2-atom Fe cluster on a single sheet of h-BN, most stable isomer not lying flat on the surface
functional: r2SCAN+rVV10
shortest Fe-Fe distance within the cluster: 2.11 Å
shortest distance to a surface N atom: 2.31 Å
net Bader charge on the cluster: 0.20 e
net Hirshfeld spin moment on the cluster: 6.0 μB
adhesion energy against the free cluster frozen in this shape (positive if bound): 0.68 eV

a 4-atom Fe cluster on Ag(111), lowest flat-lying form
functional: r2SCAN+rVV10
shortest Fe-Fe distance within the cluster: 2.32 Å
shortest distance to a surface Ag atom: 2.59 Å
net Bader charge on the cluster: 0.81 e
net Hirshfeld spin moment on the cluster: 13.1 μB
adhesion energy against the free cluster frozen in this shape (positive if bound): 5.91 eV

Fe6 cluster on Cu(111), most stable isomer not lying flat on the surface
functional: r2SCAN+rVV10
shortest Fe-Fe distance within the cluster: 2.33 Å
shortest distance to a surface Cu atom: 2.41 Å
net Bader charge on the cluster: 0.93 e
net Hirshfeld spin moment on the cluster: 18.7 μB
adhesion energy against the free cluster frozen in this shape (positive if bound): 9.92 eV

supported Fe_5 cluster on bare ZrN(100), most stable isomer lying flat on the surface
functional: r2SCAN+rVV10
remark: its magnetic state differs between methods; the flat form isn't level
shortest Fe-Fe distance within the cluster: 2.28 Å
shortest distance to a surface N atom: 1.91 Å
net Bader charge on the cluster: -0.74 e
net Hirshfeld spin moment on the cluster: 15.8 μB
adhesion energy against the free cluster frozen in this shape (positive if bound): 8.92 eV

adsorbed iron cluster of 6 atoms on single-layer MoTe2, most stable isomer lying flat on the surface
functional: r2SCAN+rVV10
remark: the flat form isn't level
shortest Fe-Fe distance within the cluster: 2.32 Å
shortest distance to a surface Te atom: 2.53 Å
net Bader charge on the cluster: 0.98 e
net Hirshfeld spin moment on the cluster: 18.7 μB
adhesion energy against the free cluster frozen in this shape (positive if bound): 4.52 eV

supported Fe_3 cluster on bare AlN(10-10), most stable isomer not lying flat on the surface
functional: r2SCAN+rVV10
remark: the heaped form may be barely stable, or a saddle
shortest Fe-Fe distance within the cluster: 2.30 Å
shortest distance to a surface N atom: 2.06 Å
net Bader charge on the cluster: -0.06 e
net Hirshfeld spin moment on the cluster: 10.0 μB
adhesion energy against the free cluster frozen in this shape (positive if bound): 4.41 eV